Simulation summary

compound & symmetry & case & method & remark & result \\
\hline
polar orthorhombic (Pca21) HfO2 with La on 6.25% of the cation sites and compensating vacancies on 1.56% of the O sites & - & stress-free, one quasi-random Hf30La2O63 cell, lowest unconstrained path found for polarization reversal in 32 formula units & HSE06 on r2SCAN+rVV10 geometries & not checked against measurements & switching barrier 55.4 meV per formula unit \\
monoclinic HfO2 & #14 & Be dopant on a Hf site (Be_{Hf}), charge state -2, off-site Be (interstitial–vacancy-like), free-carrier scattering neglected, defect concentration 1×10²⁰ cm⁻³, directionally averaged & r2SCAN + T-matrix and Boltzmann transport & this method missed its lab check on dopants that give free carriers; the defect's scattering is probably a little low; the host's anharmonic force constants fit less well than usual & reduction of the lattice thermal conductivity at 300 K 24 %; added thermal resistivity at 300 K 25 m K/kW \\
gas-phase reaction Sn(NHMe)4 → Sn(NHMe)3 + NHMe & - & - & r2SCAN-D4//PBE0-D3(BJ) & not checked against measurements & bond dissociation enthalpy at 298 K 221.8 kJ/mol \\
interstitial F in the subsurface of Si-terminated CoSi2(111) & - & F coverage 4.0 atoms/nm² (2 per cell), most weakly bound atom at its most stable site 2.58–5.16 Å below the surface, the rest staying adsorbed & rev-vdW-DF2 & a whole plane shifted sideways, so it may depend on the slab's size & largest displacement of a host atom (in the cell, from all its F atoms together) 0.64 Å; strain energy of the host lattice (in the cell, from all its F atoms together) 2.76 eV \\
wurtzite-phase Al0.86Sc0.14N(0001) layer between two molybdenum (111) contacts held at the same potential & - & 8 cation layers, cation-ordered alloy with the minority species in zigzag chains, body-centered cubic Mo strained into lattice match with the film, sharp-interface monodomain model & r2SCAN+rVV10 & not checked against measurements & mean out-of-plane polar cation-anion offset in the bulk 0.56 Å \\
amorphous In-Ga-Zn-O (In:Ga:Zn = 1:2:1) & - & O atom (bonded to 1 Ga and 2 Zn; 2.96 Å from the defect) at interstitial H (charge -1; as a hydroxyl; nearest metals Ga at 2.5 Å, Ga at 2.6 Å, Ga at 2.6 Å, In at 2.7 Å and Ga at 3.4 Å) & LAK on r2SCAN geometries & such values missed their lab check; a learned potential made the glass; metals trap two of the electrons, and in HSE06 such forms are almost never as stable as charge +1; includes a lasting rearrangement of the glass & quadrupole coupling C_Q of ¹⁷O 4.67 MHz \\
amorphous InGaZnO4 quenched at 270 K/ps & - & Zn atom (bonded to 4 O; 2.47 Å from the defect) at an O vacancy holding two H (charge +2; as one H on metal and a hydroxyl; the missing O was bonded to 1 In, 1 Ga and 2 Zn; nearest metals Ga at 1.8 Å, In at 2.1 Å, Zn at 2.4 Å, Zn at 2.5 Å and In at 3.5 Å) & r2SCAN & such values missed their lab check; a learned potential made the glass & quadrupole coupling C_Q of ⁶⁷Zn -20.3 MHz; field-gradient asymmetry η 0.45 \\
one In atom on free-standing monolayer 1H-MoS2 with a vacancy of one Mo and all its six S neighbours & - & - & HSE06+rVV10 on r2SCAN+rVV10 geometries & the same calculation in r2SCAN+rVV10 missed its lab check; the empty opening is metastable & binding energy (at its deepest site, against the free atom, positive if bound) 6.57 eV; energy relative to an adatom on the pristine sheet (at its deepest site) -5.08 eV \\
freestanding HfO2 membrane with (101) faces and 6 cation layers, derived from the tetragonal P42/nmc polymorph & - & hkl for a 3.6 × 3.6 × 5.2 Å cell, bare, 1 × (Hf → Be) and 1 V_O per 45 Å² cell, dopants mid-slab & r2SCAN+rVV10 & not checked against measurements; the doped film is only metastable & mean effective coordination number of Be 3.9; mean bond length of Be 1.702 Å; mean Bader charge of Be 1.75 e; shortest distance from Be to O vacancy 2.47 Å; mean change in the bond vectors far from the dopants 0.13 Å \\
amorphous In-Ga oxide (In:Ga = 3:1) & - & O atom (neighbours In at 2.04 Å (which has 5 O), In at 2.14 Å (6 O), In at 2.17 Å (5 O); 5.48 Å from the defect) at an O vacancy holding one H (charge 0; as H on metal; the missing O was bonded to 2 In and 2 Ga; nearest metals Ga at 2.0 Å, In at 2.3 Å, Ga at 2.4 Å, In at 2.4 Å and Ga at 3.4 Å) & r2SCAN & not checked against measurements; a learned potential made the glass; it may ionize in a larger cell; this form is never the stable one in HSE06 & isotropic ¹⁷O hyperfine coupling -65.1 MHz; principal ¹⁷O hyperfine value (smallest in size) -55.8 MHz; principal ¹⁷O hyperfine value (middle in size) -56.0 MHz; principal ¹⁷O hyperfine value (largest in size) -83.6 MHz \\
gas-phase reaction BH2(NHtBu) → BH2(NH2) + Me2C=CH2 & - & - & transition-state theory on CCSD(T)//PBE0-D3(BJ) & not checked against measurements & log10 of the high-pressure rate constant in s⁻¹ (200 °C) -23.7; log10 of the high-pressure rate constant in s⁻¹ (300 °C) -16.9; log10 of the high-pressure rate constant in s⁻¹ (400 °C) -12.2 \\
O2 adsorbed on hydroxylated anatase TiO2(001), with 4.7 terminal OH per nm² & - & coverage 0.78 per nm², intact & HSE06-D3//r2SCAN+rVV10 & not checked against measurements; the real surface's reconstruction is left out & adsorption energy (negative if bound) -0.13 eV \\